Simulation summary

HISS run on LaSc₂ZnN (space group P4/mmm) finished: K0 = 92 GPa
PET-OMAD-S (machine-learned potential) run on Li3AgH4Se4 (space group P2) (remark: doubtful: it relaxed to a cell whose proportions differ from the given one's by over 8%) finished: K0 = 19 GPa